ordered CdS₀.₆Te₀.₄ (space group R3m, #160), point defect I(S) (site 2 of 3), 1 out of 12; vdW-DF3-opt1 (remark: doubtful: it includes the strain energy of another functional's geometry); substitution energy E_sub: 0.6 eV
chalcopyrite zinc germanium phosphide (space group I4̄2d, #122), point defect Co(Ge), 1 out of 8; DFT-LDA (remark: doubtful: it includes the strain energy of another functional's geometry); substitution energy E_sub: 1.0 eV
RuAl₂ (space group Fddd, #70), point defect Na(Al), 1 out of 32; AM05 (remark: doubtful: it includes the strain energy of another functional's geometry); substitution energy E_sub: 4.0 eV
Y₅NiSe₄ (space group I4/m, #87), point defect S(Se), 1 out of 12; DFT (PBEsol); substitution energy E_sub: -0.5 eV
Au₂AgSn (space group P4/mmm, #123), point defect Pt(Ag), 1 out of 8; AM05 (remark: doubtful: it includes the strain energy of another functional's geometry); substitution energy E_sub: -0.1 eV
YB (space group R3̄m, #166), point defect Cl(B), 1 out of 14; HSE06 hybrid DFT; substitution energy E_sub: 1.0 eV
BeHfSi (space group P6₃/mmc, #194), point defect Ga(Si), 1 out of 24; SOGGA (remark: doubtful); substitution energy E_sub: 0.6 eV
Rb₂NaInI₄ (space group P2/m, #10), point defect Zn(In), 1 out of 4; HSE06 hybrid DFT; substitution energy E_sub: 1.4 eV
D022 tantalum trialuminide, point defect Pd(Al) (site 2 of 2), 1 out of 27; r2SCAN+D3(BJ) (remark: doubtful); substitution energy E_sub: -0.2 eV
CuAlSeTe (space group I2₁2₁2₁, #24), point defect Sb(Se), 1 out of 8; r2SCAN+rVV10+SOC; substitution energy E_sub: 1.9 eV
CaNi2Zn3 (space group P6/mmm), Cu substituting for Ni, 1 in 12; MACE-MPA-0 (machine-learned potential); substitution energy E_sub: 0.3 eV
Ca₂MgZnBi₄ (space group C2, #5), point defect Au(Zn), 1 out of 4; r2SCAN+SOC (remark: doubtful: it includes the strain energy of another functional's geometry); substitution energy E_sub: -0.6 eV
beta-gallium(III) selenide, point defect Ir(Ga) (site 1 of 2), 1 out of 12; DFT (PBEsol); substitution energy E_sub: 3.0 eV
Sc2Zr3C4 (space group C2/m), Nb substituting for Zr (6-fold site), 1 in 9; HSE06 hybrid DFT; substitution energy E_sub: 0.1 eV
Ni5GaSe8 (space group I-4m2), N substituting for Se (next to 1 Ga and 3 Ni), 1 in 16; HSE06 hybrid DFT; substitution energy E_sub: 2.2 eV
chalcopyrite copper gallium diselenide, vanadium-on-Ga substitution, 1 out of 8; r2SCAN meta-GGA; substitution energy E_sub: -0.1 eV
La₂AgAl₇ (space group P4mm, #99), point defect Zn(Al) (site 4 of 5), 1 out of 28; DFT (PBEsol); substitution energy E_sub: -0.2 eV
KNbO3 (space group Pm), As substituting for Nb, 1 in 8; PET-OMat-S+D3(BJ) (machine-learned potential); substitution energy E_sub: 5.8 eV
willemite-type zinc germanate, point defect Sb(Ge), 1 out of 6; DFT (PBEsol); substitution energy E_sub: 2.5 eV
Ti₃SnC (space group C2/m, #12), vanadium-on-Ti substitution (site 2 of 2), 1 out of 18; PET-MAD-S 1.6 (machine-learned potential) (remark: doubtful); substitution energy E_sub: 0.6 eV
LiSrBO₃ (space group P2₁/c, #14), point defect Ge(B), 1 out of 4; DFT (PBEsol); substitution energy E_sub: 4.6 eV
CaTi2O4 (space group Cmcm), Sn substituting for Ti, 1 in 12; HSE06 hybrid DFT; substitution energy E_sub: 5.7 eV
Co2Si-type Pd₂Sn, point defect Bi(Sn), 1 out of 8; MS-B86bl (remark: doubtful: it includes the strain energy of another functional's geometry); substitution energy E_sub: 1.3 eV
Hf₆O (space group C2/m, #12), point defect P(O), 1 out of 4; r2SCAN+rVV10 (remark: doubtful: it includes the strain energy of another functional's geometry); substitution energy E_sub: 4.5 eV